{"compound": "Al on Si's site with added H near the interface of SiO2 on Si(001)", "system": "3.6 Å into the Si from interface 1", "method": "HSE06", "remark": "one site in one model; one charge is only metastable; the passivant doesn't stay bonded at the defect; this method missed its lab check", "Fermi energy relative to the Si VBM at which charge states 0 and -2 are equally stable [eV]": 1.53}
{"compound": "an O vacancy near the interface of HfO2/SiO2 on Si(001)", "system": "0.8 Å into the amorphous SiO2 from interface 3, the second interface of SiO2 with HfO2, at a site bonded to 2 Hf + 1 Si", "method": "HSE06", "remark": "one site in one model; one charge is only metastable; the defect moves or rebonds away from this site; not converged with the cell's size; this method missed its lab check", "Fermi energy relative to the Si VBM at which charge states +2 and 0 are equally stable [eV]": -0.14, "depth of the (+2/0) transition level below the Si conduction band edge [eV]": 1.26, "thermodynamic transition level ε(+2/0) relative to the valence band maximum of amorphous HfO2 [eV]": 3.08, "E_C − E_t (+2/0, a-HfO2) [eV]": 2.47, "thermodynamic transition level ε(+2/0) relative to the valence band maximum of amorphous SiO2 [eV]": 3.71, "E_C − E_t (+2/0, a-SiO2) [eV]": 3.76}